1. cubic HfRu₂Ge (Fm3̄m, #225), substitutional Al on the Ge site (Al_Ge), 1 in every 8 substituted: DFT-r2SCAN ΔE_sub -0.85 eV